Calculated properties

We ran rev-vdW-DF2//r2SCAN+rVV10 on the reaction Mo(cht)(CO)3 → Mo(cht)(CO)2* + CO* (Mo(cht)(CO)3 = tricarbonyl(cycloheptatriene)molybdenum) at a full inhibitor layer of 3-hexyne (bound by hexyne → C6H9* + ½ H2; 3.3 per nm²), less one molecule per cell, on clean (110) facet of Mo (1.54 nm² supercell) (remark: not checked against measurements; a spectator ligand has slipped on or left its metal) and found that its ΔE, separated reactants → adsorbed products is -2.53 eV.

When the etch step *Hf + *OH + HF(g) → *Hf-F + H2O(g) (HF turning OH into H2O) on aminated m-HfO$_2$(001) with 3.8 bridging NH$_2$ and 3.8 bridging OH per nm² (1.06 nm² surface cell) is calculated with transition-state theory on r2SCAN+rVV10 (remark: not checked against measurements; the products lie above the transition state; the surface is metastable, as it has a lower form), the log10 of the rate in s⁻¹ at which a free site reacts over the barrier with the gas at 1 Torr, 600 °C is 4.6.

We ran scalar-relativistic CCSD(T) on the isolated neutral Na–Lu diatomic system (lowest-lying state found, measured from the free-atom dissociation limit) (remark: not checked against measurements) and found that its interatomic potential energy U(r) at r = 2 Å is 2.969 eV, its interatomic potential energy U(r) at r = 2.2 Å is 1.732 eV, its interatomic potential energy U(r) at r = 2.4 Å is 0.998 eV, its interatomic potential energy U(r) at r = 2.6 Å is 0.394 eV, its interatomic potential energy U(r) at r = 2.8 Å is -0.056 eV and its interatomic potential energy U(r) at r = 3 Å is -0.290 eV.

We ran HSE06 hybrid DFT on free-standing monolayer GeS (puckered) (remark: such values missed their lab check) and found that its E$_{VBM}$ − E$_{vac}$ is -5.59 eV.

We ran r2SCAN+rVV10 on monoclinic P21/c ZrO$_2$ with 6.25% cation-site K doping and 4.69% of O sites vacant for charge compensation (fully relaxed, single Zr$_{30}$K$_2$O$_{61}$ SQS) and found that its β angle is 98.7 deg and its volume per cation is 35.35 Å3.

When an unsupported 8-cation-layer Hf$_{0.5}$Zr$_{0.5}$O$_2$ (110) slab cleaved from the monoclinic P21/c phase (cations ordered in alternating Hf and Zr planes, 4 H$_2$O per surface, in-plane cell area 38 Å²) is calculated with r2SCAN+rVV10 (remark: not checked against measurements; some molecules are loosely bound and turn easily; sensitive to the arrangement of H), the interplanar spacing of cation planes 1 and 2, indexed from the surface with the higher vacuum energy level is 1.548 angstrom, the interplanar spacing of cation planes 2 and 3, indexed from the surface with the higher vacuum energy level is 2.080 angstrom, the interplanar spacing of cation planes 3 and 4, indexed from the surface with the higher vacuum energy level is 1.535 angstrom, the interplanar spacing of cation planes 4 and 5, indexed from the surface with the higher vacuum energy level is 2.095 angstrom, the interplanar spacing of cation planes 5 and 6, indexed from the surface with the higher vacuum energy level is 1.535 angstrom and the interplanar spacing of cation planes 6 and 7, indexed from the surface with the higher vacuum energy level is 2.081 angstrom.

When a Ga atom (bonded to 3 C, and to Si and Ti of the surface) of intact adsorbed GaEt3 on bare (001) surface of C54-TiSi$_2$ (coverage 0.64 × 10¹⁴ cm⁻²) is calculated with PBEsol ΔSCF on r2SCAN+rVV10 geometries (remark: not checked against measurements; the thin slab distorts; the surface is metastable, as it has a lower form; at best metastable, as a reacted form is lower), the core-level Ga 2p3/2 binding-energy shift (relative to Ga bonded to 3 C in gaseous GaEt3, after adding the adsorbate-free surface's work function) is -2.75 eV.

When O vacancy in the vicinity of the a-SiO$_2$/a-Hf$_{0.5}$Zr$_{0.5}$O$_2$ interface (d = 3.1 Å from interface 1 into a-SiO$_2$, local coordination 2 × Si) is calculated with HSE06 hybrid DFT (remark: one site in one model; a metastable level; a nearby site is lower; a lower state of another sort isn't counted; this method missed its lab check), the +1/0 trap level above the valence band edge of amorphous Hf$_{0.5}$Zr$_{0.5}$O$_2$ is 2.27 eV, the trap level (+1/0) below E$_C$ of a-Hf$_{0.5}$Zr$_{0.5}$O$_2$ is 3.04 eV, the +1/0 trap level above the valence band edge of amorphous SiO$_2$ is 3.03 eV and the trap level (+1/0) below E$_C$ of a-SiO$_2$ is 4.44 eV.

When scission of AlH$_3$I* into AlH$_2$I* and H* on γ-TiAl(110) terminated by Al is calculated with RPBE//rev-vdW-DF2 (remark: a bond is so stretched that an adsorbate may be little more than its pieces), the E$_{TS}$ − E$_{IS}$, with the adsorbed reactant as initial state is 0.20 eV.

We ran rev-vdW-DF2 on an ordered monolayer of the phosphonic acid C6H7O3P (R-PO(OH)2 → RPO3* + H2, R = phenyl) on clean W(110) single-crystal surface (4.72 × 10¹⁴ molecules/cm², 2 per cell) (remark: this kind of calculation missed its lab check; such tilts were far too large) and found that its average chain tilt angle with respect to the surface normal is 5 deg.

We ran r2SCAN with semicore states on a Zn atom (bonded to 4 O at 1.95 to 2.12 Å) in amorphous indium gallium zinc oxide with an atomic ratio of In:Ga:Zn = 1:1:2 (defect-free, melt-quenched sample 4) (remark: such values missed their lab check; a learned potential made the glass) and found that its ⁶⁷Zn C_Q is 19.8 MHz.

We ran HISS on interstitial H near the Ge(001)/GeO$_2$ interface (2.4 Å into the amorphous GeO2 from interface 1, bonded to 1 O at charge +1, bonded to 1 O at charge -1, Fermi level at the VBM of Ge, against H2 molecules) (remark: one site in one model; the H stays a proton, with its electrons on the stack's own atoms; not checked against measurements) and found that its E$_{form}$(q = 0) is -0.27 eV and its E$_{form}$(q = -1) is -0.01 eV.

We ran HSE06 hybrid DFT on InCuPt$_2$ (space group P4/mmm, tetragonal) (remark: not checked against measurements) and found that its ballistic conductance per unit area across the (001) plane is 0.650 ×10¹⁵ S/m², its ballistic conductance per unit area across the (100) plane is 0.475 ×10¹⁵ S/m², its ballistic conductance per unit area across the (110) plane is 0.495 ×10¹⁵ S/m², its ballistic conductance per unit area across the (101) plane is 0.592 ×10¹⁵ S/m², its ballistic conductance per unit area across the (111) plane is 0.563 ×10¹⁵ S/m² and its ballistic conductance per area, mean over all planes is 0.549 ×10¹⁵ S/m².

We ran GGA-PBEsol on Zr-doped rutile TiO$_2$ (1 Zr replacing Ti in 8 formula units) ((110) film clamped to the lattice of RuO2, space group P1, the ideal rutile cell's axes a ≤ b, single domain at 0 K and fixed strain) (remark: the same calculation in r2SCAN+rVV10 missed its lab check; a very soft mode makes the permittivity uncertain normal to the film; functionals give different space groups; for one orientation of the dopants; the cell is polar, so this may be a frozen ferroelectric's response; undoped rutile TiO2 comes out much too soft) and found that its lowest principal value of the static dielectric constant κ is 167, its intermediate principal component of the diagonalized static dielectric tensor is 237 and its largest eigenvalue of the static dielectric tensor is 1200.

We ran PBE0-D3(BJ)//ωB97X-D3(BJ) on the gas-phase dissociation Co(MeCp)H → Co(MeCp) + H (remark: not checked against measurements) and found that its energy required to break the bond at T = 0 K is 3.00 eV.

When a nearest-neighbor H$_{\mathrm{i}}$–F$_{\mathrm{i}}$ pair in wurtzite GaN (charge +1, spin 1/2, about C1 symmetry, nucleus: N with 1 H at 1.02 Å and 2 Ga at 1.89 to 1.90 Å, with the most spin) is calculated with r2SCAN on HSE06 geometries (remark: a lower, rearranged state exists; in a test radical the isotropic part was over 25% off the all-electron value), the ¹⁴N isotropic hyperfine coupling constant is 59.9 MHz and the ¹⁴N dipolar HFCC A$_{dip}$ (A∥ = A$_{iso}$ + 2A_dip) is 40.8 MHz.